Computed values

| Formula | Symmetry | Theory | Refractive index at long wavelengths | Electronic permittivity | Refractive index at 589 nm | Birefringence at long wavelengths | Birefringence at 589 nm | Onset of direct absorption at 1 per μm [eV] |
|---|---|---|---|---|---|---|---|---|
| Na2AuTeI6 | P1 | r2SCAN+rVV10 shifted to the HSE06 gap | 3.06 | 9.37 | 3.12 | 0.633 | 1.953 | 0.72 |
| Fr3Ag3As2 | R-3m, rhombohedral | r2SCAN+rVV10 shifted to the HSE06 gap | 2.68 | 7.20 | 3.28 | 0.026 | 0.102 | 2.03 |